Simulation summary

W3ZrS8 (P-6m2, No. 187) by PBE+D3(BJ) → mass per unit volume 6.798 g/cm³, average nearest-neighbour interatomic distance 2.444 Å, length of lattice vector a 3.238 Å, lattice constant c 24.19 Å, average nearest-neighbor distance at the 6-coordinate Zr site 2.503 Å